DFT results

crystal  system  theory  remark  Bader charge of the reacting Hf atom at the transition state [e]  Bader charge of the reacting F atom at the transition state [e]  Bader charge of the reacting Al atom at the transition state [e]  Bader charge of the reacting C atom at the transition state [e]
fluorinated (-111) surface of monoclinic HfO<sub>2</sub> with 18.3 F atoms per nm²  ligand transfer F* + Al(C2H5)3 → C2H5* + AlF(C2H5)2, which hands C2H5 to a top Hf atom (originally bonded to 5 F and 3 O), 1.31 nm² cell  r2SCAN+rVV10  the starting site has a lower form; the surface is metastable, as it has a lower form  2.71  -0.84  2.41  -0.46